Simulation summary

[PBEsol] Pb6Se5(010) [C2/m], 19.0 Å film: WF = 4.31 eV
[r2SCAN] MgPd4As2 [P1] (remark: doubtful: the average over energy may be far from the value at the Fermi level itself, and can even change the other way): N(E) within ~0.4 eV of EF = 0.379 states/eV per atom
[HSE06] Cs2GeF2Cl4 [I4/mmm]: calculated Eg (direct) = 4.758 eV
[PET-OMAD-S (machine-learned potential)] CaMg2Y3 [P4/mmm]: E_f = -0.02 eV/atom
[PBEsol] SrAlSi2 [P-3m1]: N(E) within ~0.4 eV of EF = 0.230 states/eV per atom, GH = 35.02 GPa, polycrystalline Young's modulus (Hill) = 87.74 GPa, elastic stiffness c11 = 119.5 GPa, elastic stiffness c12 = 48.79 GPa, elastic stiffness c13 = 31.79 GPa
[HSE06] TlSbSe2 [P1], selenium-site sulfur (site 2 of 4), 1 in 24: ΔE_sub = 0.06 eV
[r2SCAN] NiCd3(111) [Pm-3m], 4.7 Å film (remark: doubtful): N(E) within ~0.2 eV of EF = 0.636 states/eV per atom
[MACE-MPA-0 (machine-learned potential)] SnGeSeTe [Cm], selenium-site phosphorus, 1 in 9 (remark: doubtful): ΔE_sub = 1.01 eV
[optB88-vdW] Ta2Ir2Au [P4/mbm], Ti substituting for Ta, 8.33% Ti: N(E) within ~0.4 eV of EF = 0.609 states/eV per atom
[HSE06] Ni2Ge3O8 [C2/m], (100) surface, 14.1 Å film: specific surface energy = 0.53 J m⁻²
[r2SCAN] Mn2GaGe [I4mm], (110) surface, 7.7 Å film: net spin moment = 1.81 μB/atom
[SevenNet-l3i5 (machine-learned potential)] ordered InAs0.2Sb0.8 [Cm], neutral interstitial hydrogen atom, 30-atom cell, from the pure elements: formation energy = 0.79 eV
[HSE06] ordered Ta0.75Nb0.25P [Imm2]: N(E) within ~0.2 eV of EF = 0.121 states/eV per atom
[AM05] WC-type NbN [P-6m2]: N(E) within ~0.4 eV of EF = 0.163 states/eV per atom
[r2SCAN] ZrTiGe2O8 [I-4]: volume per atom = 10.0 Å³/atom
[r2SCAN] GeSiS3 [P2_1/c], atomically thin sheet, 1 layer (remark: doubtful: it includes the strain energy of another functional's geometry): E_f = -0.55 eV/atom
[r²SCAN+rVV10] Ti6PdIn [Pm-3], palladium-site cobalt, 1 in 4: ΔE_sub = 1.29 eV
[r2SCAN] Ti5Ge3 [P6_3/mcm], germanium-site vanadium, 1 in 12: lattice constant a = 7.548 Å, c-axis lattice parameter = 5.207 Å, average nearest-neighbor distance at the 11-coordinate dopant site = 2.707 Å, relative change in volume per atom = 0.223 %
[r2SCAN] Sr5Cu2O8 [I4/mmm], neutral copper interstitial, 45-atom cell: maximum displacement of a host atom from its unrelaxed position = 0.831 Å
[HISS+SOC] FeB-type ZrGe: calculated VBM–CBM gap = 0.00 eV; vs measured: band gap 0 eV (metallic, no gap)
[OFR2] Mn4SnO8 [C2/m], neutral oxygen monovacancy (site 3 of 3), 26-atom cell, from the pure elements (remark: not the ground state; doubtful: it includes the strain energy of another functional's geometry): formation energy = 3.61 eV
[PBEsol+U] NbVO5 [Pnma]: calculated widest band gap in the vicinity of the Fermi level = 1.939 eV, calculated HOMO-LUMO gap = 1.939 eV
[vdW-DF3-opt2] Zr4NiBi2(101) [I4/mcm], 11.5 Å film: N(E) within ~0.2 eV of EF = 1.040 states/eV per atom
[PET-MAD-S 1.6 (machine-learned potential)] Pt3Te2Se [R32]: E_f = -0.14 eV/atom